DFT results

## CsAcPdO₃ (space group C2/m)
r²SCAN results
electron band mass: 0.47 m_e

## Ba₄CePd₃O₁₂ (space group C2/m)
r²SCAN results
out-of-plane hole effective mass (⊥ ab): 2.7 m_e
hole mass along the a-axis: 4.4 m_e
mh* along b: 5.2 m_e